Simulation summary

With DD-PBE0 on HSE06 geometries, we obtain for a Fe-for-Ga substitution complexed with H at an interstitial site in wurtzite gallium nitride (charge +1, spin 5/2, about C3v symmetry, nucleus: Ga with 4 N at 1.94 to 1.95 Å, 3.32 Å from the atom with the most spin, mean of 6 alike) (remark: the isotropic part lacks core polarization) an isotropic ⁶⁹Ga hyperfine coupling a of 9.15 MHz and an axial ⁶⁹Ga hyperfine coupling b (A∥ = a + 2b) of 1.37 MHz.